Relaxed structures from a DFT study of the recoil ejection of S from the surface of initially bare Cu(111), then modified (added S: 6.1 per nm²)

They can include metastable forms, forms that only their symmetry keeps from distorting, and reference structures, such as a clean host or a free molecule. Many lattices were held, and may come from another functional. Learned potentials proposed many of the starting structures, and made any amorphous part.

A slab (60 Cu and 4 S atoms), relaxed in r2SCAN with the first 24 atoms held:
64
Lattice="8.7209 0 0 -4.3605 7.5525 0 0 0 23.8" pbc="T T F"
Cu 2.907 0 2
Cu 7.267 0 2
Cu 0.727 1.259 2
Cu 5.087 1.259 2
Cu -1.454 2.518 2
Cu 2.907 2.518 2
Cu 0.727 3.776 2
Cu 5.087 3.776 2
Cu -1.454 5.035 2
Cu 2.907 5.035 2
Cu -3.634 6.294 2
Cu 0.727 6.294 2
Cu 1.454 0 4.056
Cu 5.814 0 4.056
Cu -0.727 1.259 4.056
Cu 3.634 1.259 4.056
Cu 1.453 2.518 4.056
Cu 5.814 2.518 4.056
Cu -0.727 3.776 4.056
Cu 3.634 3.776 4.056
Cu -2.907 5.035 4.056
Cu 1.453 5.035 4.056
Cu -0.727 6.294 4.056
Cu 3.634 6.294 4.056
Cu 2.179 1.253 6.106
Cu 6.539 1.253 6.106
Cu -0.004 2.513 6.106
Cu 4.357 2.513 6.106
Cu 2.178 3.771 6.12
Cu 6.538 3.771 6.12
Cu -0.001 5.029 6.107
Cu 4.359 5.029 6.106
Cu -2.184 6.289 6.106
Cu 2.176 6.289 6.106
Cu -0.003 7.547 6.119
Cu 4.358 7.547 6.119
Cu 0.725 1.255 8.165
Cu 5.085 1.255 8.165
Cu 2.906 2.501 8.169
Cu 7.266 2.501 8.169
Cu 0.714 3.767 8.169
Cu 5.074 3.767 8.169
Cu -1.455 5.031 8.165
Cu 2.905 5.031 8.165
Cu 0.725 6.277 8.169
Cu 5.086 6.277 8.169
Cu -1.467 7.543 8.169
Cu 2.894 7.543 8.169
Cu 3.595 1.279 10.232
Cu 7.956 1.279 10.232
Cu 1.419 2.456 10.232
Cu 5.779 2.456 10.232
Cu -0.688 3.752 10.233
Cu 3.672 3.752 10.232
Cu 1.415 5.055 10.232
Cu 5.775 5.055 10.232
Cu -0.762 6.232 10.232
Cu 3.599 6.232 10.232
Cu -2.868 7.528 10.232
Cu 1.492 7.528 10.232
S -2.18 3.775 11.837
S 2.18 3.775 11.836
S -4.36 7.551 11.836
S 0 7.551 11.836
